We ran r2SCAN+D3(BJ) on GaSeS (#2) and found that its theoretical density is 4.383 g/cm³, its average distance from each atom to its closest neighbor is 2.305 Å, its cell length a is 3.797 Å, its unit-cell edge length b is 5.707 Å, its lattice constant c is 6.722 Å and its mean distance d_avg of the 3 nearest atoms from the Ga site is 2.324 Å.